* vanadium–lutetium neutral-atom pair in isolation, lowest electronic state found, head-on collision, vs. center-of-mass energy: scalar-relativistic CCSD(T) (remark: not checked against measurements; less sure, as one determinant describes the pair poorly) minimum approach distance at an energy of 1 eV 1.898 angstrom, minimum approach distance at an energy of 3 eV 1.723 angstrom
* bare Mo(110) surface, O atom (bonded to H and C, and to Mo of the surface) of intact adsorbed tBuCOOH, at a coverage of 0.89/nm²: RPBE ΔSCF on r2SCAN+rVV10 geometries (remark: not checked against measurements) core-level O 1s binding-energy shift (relative to O bonded to H and C in gaseous tBuCOOH, after adding the adsorbate-free surface's work function) -1.85 eV
* H/Ni(111) with 19.2 H atoms nm⁻² adsorbed on the originally clean surface, removal of one surface atom as Ni(g), periodic surface cell, 0.62 nm² in area: RPBE//r2SCAN+rVV10 (remark: not checked against measurements; an upper bound; its electronic state is in doubt) removal energy at the easiest site found, with any ligands taken from the surface 5.31 eV
* Ni(tmeda)Cl2* + AlI3* → Ni(tmeda)Cl* + AlClI3* on the Al/Ni-terminated NiAl(110) surface, tmeda: tetramethylethylenediamine: harmonic transition-state theory on rev-vdW-DF2 (remark: this method missed its lab check on barriers; the saddle is mainly another motion than the bond's breaking; further bonds break past the saddle) log₁₀(k_1/s⁻¹), forward step, per site with θ = 1 for each adsorbed reactant, T = 200 °C 13.0, log₁₀(k_1/s⁻¹), forward step, per site with θ = 1 for each adsorbed reactant, T = 300 °C 12.9, log₁₀(k_1/s⁻¹), forward step, per site with θ = 1 for each adsorbed reactant, T = 400 °C 12.9
* a-Al2O3 with OH coverage of 7.2 nm⁻², intact adsorbed SiMe2(NMe2)2, at a coverage of 0.90/nm²: r2SCAN on r2SCAN+rVV10 geometries (remark: one small patch, and a learned potential made the glass; the surface is metastable, as it has a lower form) vacuum-level shift upon adsorption (vs. the adsorbate-free surface) -1.07 eV
* InGaZnO4 in a low-density amorphous state at 4.75 g/cm³, O atom (bonded to 2 Ga and 1 Zn at 1.83 to 1.95 Å), pristine, quenched model 8: LAK on r2SCAN geometries (remark: such values missed their lab check; a learned potential made the glass; the sign means little, as η is near 1) ¹⁷O NMR quadrupolar coupling parameter C_Q -4.79 MHz
* pre-reactive complex for gas-phase ligand exchange between ZnCl2 and AlH(CH3)2 to form ZnHCl and Al(CH3)2Cl, S = 0: ωB97X-D3(BJ) S − S(separated reactants) at 298 K and 1 bar -151.9 J/(mol K), d(Zn–C) of the additional bond between the reactants 2.07 angstrom, Mayer bond order of the additional Zn–C bond between the two reactants 0.67, q_Hirshfeld (first reactant fragment) 0.03 e
* interstitial H in amorphous In-Zn oxide (In:Zn = 1:3), 153-atom sample no. 6, Fermi level at the conduction band minimum, against ½H2: DD-PBE0 (remark: a learned potential made the glass; not checked against measurements; includes a lasting rearrangement of the glass) formation energy at the energetically preferred site for a hydroxyl beside a pair of trapped electrons, net charge -1 0.62 eV
* 4H-silicon carbide, point defect Ta_{Si}, ground-state configuration in each charge state: DD-r2SCAN (remark: not checked against measurements) relaxation volume at charge -1, Fermi level at the top of the valence band 9.5 Å^3, relaxation volume (charge state -1, electron reservoir at the CBM) 9.0 Å^3, gradient of formation energy against tensile biaxial strain, (001) plane, charge -1, p-type limit (E_F at VBM) -316 meV/%, formation energy strain slope, uniaxial tension ∥ [100], q = -1, E_F − E_VBM = 0 -126 meV/%
* gaseous RuI(CO)2⁺, singlet, cation of: dicarbonyliodoruthenium: ωB97X-D3(BJ) distance between the ruthenium and iodine atoms 2.468 angstrom, centre-to-ligand Ru–C distance 1.853 angstrom, ∠C–Ru–C 89 degrees, C–Ru–I angle 95 degrees
* monoclinic ZrO2 (space group P21/c), Li migration by the interstitial mechanism, path: the lowest for long-range travel within one plane, charge +1: DFT (r2SCAN) (remark: a rival form or path lies close; it may have changed its form; not checked against measurements) migration barrier E_m (ε_biaxial = -2%, (001) plane) 1.213 eV
* amorphous In-Ga-Zn oxide (In:Ga:Zn = 2:1:1), O atom (bonded to 2 In and 2 Zn; 2.94 Å from the defect) at an O vacancy holding one H (charge +1; as H on metal; the missing O was bonded to 2 In and 2 Zn; nearest metals Zn at 2.0 Å, In at 2.2 Å, In at 2.2 Å, Zn at 2.5 Å and Zn at 3.5 Å): LAK on r2SCAN geometries (remark: such values missed their lab check; a learned potential made the glass) ¹⁷O NMR quadrupolar coupling parameter C_Q -1.88 MHz
* the fourth intermediate in the aqueous cleavage of the Si-N bond of Si(NH2)2F-NH2 (a cluster model of silicon nitride) by H3PO4, 3 further explicit waters, etchant at 1 mol/L, associative path; at this point: adduct: ωB97M-V/SMD//B3LYP-D4 Si–N(leaving group) Wiberg bond index 0.50, IAO charge on the central Si atom 1.83 e, net atomic charge of the leaving N from IAO population analysis -0.77 e
* Cu(Me-amd) adsorbed on Al-terminated θ-CuAl2(001), Me-amd: N,N'-dimethylacetamidinate: detailed balance with unit sticking on RPBE//rev-vdW-DF2 (remark: the same calculation in rev-vdW-DF2 missed its lab check on binding energies; some starts fell apart, so it may be short-lived) log10(k_d/s⁻¹) for desorption at 200 °C -15.6, log10(k_d/s⁻¹) for desorption at 300 °C -9.5, log10(k_d/s⁻¹) for desorption at 400 °C -5.3
* amorphous Si36N22C28H54 (SiCN:H, [H] = 39 at.%), one NO molecule, bottleneck in one cell, ring of 12 Si + 5 C + 7 N, center 1.37 Å from the closest atom of the pristine glass, closest contact d(O–H) = 2.02 Å: transition-state theory on r2SCAN+rVV10 (remark: not checked against measurements; the glass is a bond-switching model; the search can miss sites where the gas takes an electron or reacts; the top is approximate, as no saddle converged; uncertain by an order of magnitude or more; a real film may be far more permeable) log₁₀ gas permeability in mol·m/(m²·s·Pa), that cell, dilute limit, 25 °C -33.8, log₁₀ gas permeability in mol·m/(m²·s·Pa), that cell, dilute limit, 200 °C -27.1, log₁₀ gas permeability in mol·m/(m²·s·Pa), that cell, dilute limit, 400 °C -23.7
* hexagonal La2O3 (space group P-3m1), interstitial H, charge +1, Cs symmetry, local vibrational mode: the 2nd highest of 3, a bend or wag of H across its bond to O: DFT (r2SCAN) (remark: the structure may be metastable in r2SCAN) harmonic wavenumber 1149 1/cm, harmonic frequency with the defect's H replaced by D 817 1/cm
* amorphous In-Ga-Zn-O (In:Ga:Zn = 5:1:6), O vacancy (charge +1; the missing O was bonded to 2 In and 2 Zn; nearest metals In at 2.0 Å, Zn at 2.1 Å, In at 2.2 Å, Zn at 2.6 Å and Ga at 3.6 Å): hybrid DFT (HSE06) (remark: not checked against measurements; a learned potential made the glass) energy of charge state q minus the mean energy of states q−1 and q+1 (q is never stable when positive) 0.48 eV
* CaSi2 (space group R-3m), interstitial Si: PBEsol + defect scattering theory (remark: not checked against measurements; another form may be the real one) direction-averaged residual resistivity per atomic percent in the dilute limit 21.9 μΩ cm per at.%
* the gas-phase dissociative electron attachment e⁻ + SiFBrI → SiFI⁻ + Br: PBE0-D3(BJ)//ωB97X-D3(BJ) (remark: not checked against measurements) minimum energy thermochemically required for the reaction at 0 K 1.06 eV
* scission of the Si-N bond of SiH(OH)2-NHSiH3 (a Si3N4 model cluster) by OH⁻ in aqueous solution, associative pathway, 3 additional explicit waters, etchant concentration 1 mol/L: PBE0-D3(BJ)/SMD//B3LYP-D4 (remark: this method missed its lab check; the change with temperature is unreliable; ωB97M-V's Si-N barriers are far below those from measured etch rates) base-10 logarithm of the per-bond Eyring rate in s⁻¹ at 80 °C and an etchant concentration of 1 mol L⁻¹ 4.9
* aluminum–tantalum neutral-atom pair in isolation, energetically most favorable electronic state identified: scalar-relativistic r2SCAN energy separation of the two lowest-lying electronic configurations found at an internuclear distance of 2 Å 0.05 eV, energy separation of the two lowest-lying electronic configurations found at an internuclear distance of 2.2 Å 0.12 eV, energy separation of the two lowest-lying electronic configurations found at an internuclear distance of 2.4 Å 0.01 eV
* the aqueous equilibrium [Pb(H2O)6]²⁺ + C2O4²⁻ ⇌ [Pb(C2O4)(H2O)2] + 4 H2O, ligand, in any protonation state: oxalate: ωB97M-V/SMD//B3LYP-D4 with no outer waters (remark: this method missed its lab check; the method's mean absolute error on like measurements is 8.1 log units) log10 K_assoc at T = 25 °C 16.0, standard Gibbs free energy of reaction at 25 °C -91.4 kJ mol⁻¹
* amorphous ternary oxide containing gallium and zinc in a mole ratio of 1 to 2, Ga atom (bonded to 4 O; 3.64 Å from the defect) at interstitial H (charge -1; as a hydroxyl; nearest metals Ga at 2.3 Å, Zn at 2.3 Å, Zn at 2.4 Å, Zn at 2.6 Å and Zn at 2.7 Å): LAK on r2SCAN geometries (remark: such values missed their lab check; a learned potential made the glass; metals trap two of the electrons, and in HSE06 such forms are almost never as stable as charge +1; includes a lasting rearrangement of the glass) ⁷¹Ga NMR quadrupolar coupling parameter C_Q -13.5 MHz
* free-standing (100) slab of monoclinic (P21/c) HfO2 with 4 cation layers, unpassivated: one-shot HSE06 on r2SCAN+rVV10 orbitals and geometries (remark: not checked against measurements) E_surf (mean of both faces) 1.82 J/m2, E − E(bulk monoclinic P21/c) 772.8 meV per cation